DFT results

With transition-state theory on r²SCAN+rVV10, we obtain for the reaction O-WF5* + iPrOH → O-WF4(OiPr)* + HF (co-reactant's ligand exchange; following O-H* + WF6 → O-WF5* + HF; the grafted W is bonded to one O of the surface) on hydroxylated α-cristobalite SiO2(101) (single silanols, 4.9 OH/nm²) (1.63 nm² surface cell) (remark: this method missed its lab check on barriers) a common logarithm of the rate coefficient in s⁻¹ for reaction from the adsorbed state at T = 300 °C of 4.6 and a common logarithm of the rate coefficient in s⁻¹ for reaction from the adsorbed state at T = 400 °C of 5.7.